Calculated properties

| Compound | Symmetry | System | Theory | Result |
|---|---|---|---|---|
| Ta2SiB | #194 | lattice fixed to that of Ta2GaB | N12 | density of states within about 0.2 eV of the Fermi energy 0.357 states/eV per atom |
| ordered SnS0.2Se0.6Te0.2 | #160 | lattice fixed to that of Ge5SSe3Te | HSE06 | density of states within about 0.2 eV of the Fermi energy 0.112 states/eV per atom |
| CuPdScGe2 | #119 | (001) in-plane biaxial strain of -2.4% | r2SCAN | density of states within about 0.2 eV of the Fermi energy 0.350 states/eV per atom; E_strained − E_unstrained 9.620 meV/atom; mean in-plane normal stress in the tension-positive convention -4.082 GPa |
| PbAl4 | #87 | - | PBEsol+D3(BJ) | density of states within about 0.2 eV of the Fermi energy 0.442 states/eV per atom |
| CsCl-type RuV | - | under biaxial strain of +3% in the (110) plane, other dimensions fixed | HSE06 | density of states within about 0.2 eV of the Fermi energy 1.199 states/eV per atom; ⟨v_F⟩ 3.902 10⁵ m/s; E_strained − E_unstrained 38.58 meV/atom; mean in-plane normal stress in the tension-positive convention 14.91 GPa |
| In5N3Sb2 | #166 | lattice fixed to that of In5N3As2 | PBEsol | density of states within about 0.2 eV of the Fermi energy 0.277 states/eV per atom |
| La3RuZn2 | P4/mmm | -2.4% biaxial strain in the (001) plane | HISS | density of states within about 0.2 eV of the Fermi energy 0.765 states/eV per atom; E_strained − E_unstrained 7.474 meV/atom; mean in-plane normal stress in the tension-positive convention -2.105 GPa |
| Ni2CoGe3 | #123 | - | PBEsol+SOC | density of states within about 0.2 eV of the Fermi energy 0.632 states/eV per atom; largest on-site spin moment 0.586 Bohr magnetons; largest absolute orbital contribution to an atom's magnetic moment 0.036 Bohr magnetons |